When the (100) surface of GeSiO4 (P-421m) (8.7 Å film) is calculated with rigid-ion Morse (force field), the surface formation energy is 1.86 J m⁻².

We ran LDA on the chalcopyrite-type CuPN2 (110) surface (d_slab = 6.2 Å) and found that its IP is 5.94 eV.